Crystal  Space group  Functional  Bulk modulus [GPa]
CaAs2O6  C2/m  PET-MAD-S 1.6 (machine-learned potential)  35
PtTe2  P-3m1  PBEsol  65
Hf3ZrCN3  I4mm  PBEsol  271
Sr3LaY3O9  R3  PBEsol  113
LaPt2Al2  I4/mmm  MACE-MPA-0 (machine-learned potential)  102
CsRbHfBr6  I-4  PET-MAD-S 1.6 (machine-learned potential)  12
LiIrSe2  P-3m1  PBEsol  67
HfTiMo2N4  P2/m  PET-MAD-S 1.6 (machine-learned potential)  272
TaHfC2  R3m  PBEsol  277
Y4MoAl3  I4/mmm  PET-OMat-S (machine-learned potential)  67
InGa2P2Sb  Imm2  PBEsol  65
NaZn2AlS4  I-42m  MACE-MPA-0 (machine-learned potential)  57